Formula & Symmetry & Case & Method & Result \\
\hline
MgHf2O5 & Cmcm & at 7.5 GPa & LDA & electron band mass 1.49 mₑ \\
beta-sodium disulfide & No. 194 & +3% biaxial strain in the (11-20) plane & PBE+D3 & electron band mass 0.44 mₑ \\
monoclinic In2GaAl3N6 & No. 8 & -1.5% biaxial strain in the (001) plane & PET-OMat-S (machine-learned potential) & V/N 12 Å³ per atom \\
orthorhombic FeAlTiO5 & No. 36 & - & r²SCAN & maximum local spin moment 4.140 Bohr magnetons \\